DFT results

InAl<sub>4</sub>As<sub>4</sub>Sb (I-4m2), (001) biaxial strain, ε<sub>∥</sub> = +2.4%, ε<sub>⊥</sub> = 0
functional: HSE06 hybrid DFT
calculated E<sub>g</sub>^dir: 1.472 eV
E(ε) − E(0): 13.01 meV atom⁻¹
average in-plane normal stress (+ tensile, − compressive): 3.342 GPa

AgZnNbO<sub>4</sub> (I-4), (001) biaxial strain, ε<sub>∥</sub> = +1.5%, ε<sub>⊥</sub> = 0
functional: r2SCAN meta-GGA
E(ε) − E(0): 2.053 meV atom⁻¹
average in-plane normal stress (+ tensile, − compressive): 1.577 GPa